DFT results

We ran GGA-PBEsol on BaZn2 [Imma] and found that its density of states within about 0.4 eV of the Fermi energy is 0.673 states/eV per atom, its Hill-averaged shear modulus G_H is 10.52 GPa, its Young's modulus E in the Hill approximation is 28.58 GPa, its ν_VRH is 0.359, its longitudinal sound velocity v_l (polycrystalline) is 2.801 km s⁻¹ and its aggregate shear-wave velocity V_S is 1.314 km s⁻¹. We ran LAK on HfTaO4 [P4/nmm] and found that its density of states within about 0.4 eV of the Fermi energy is 0.670 states/eV per atom. We ran GGA-PBEsol on Ti2Ni2SiGe [P21/m] (remark: doubtful: the average over energy may be far from the value at the Fermi level itself, and can even change the other way) and found that its density of states within about 0.4 eV of the Fermi energy is 0.534 states/eV per atom. When Co3GaAl2 [I4/mmm] (I4/mmm order with 56% unlike pairs) is calculated with WC, the density of states within about 0.4 eV of the Fermi energy is 0.542 states/eV per atom.